HSE06@PBE run on Ga₂AlBP₄ in Pmm2, #25 finished: computed min. direct gap = 2.346 eV
PBEsol run on R-niobium pentoxide in C2/m, #12 finished: conduction-band effective mass = 0.59 m0; vs experimental value: Nb2O5 (α): electron mass = 4 m_e (oxygen-deficient, n-type, Seebeck effect)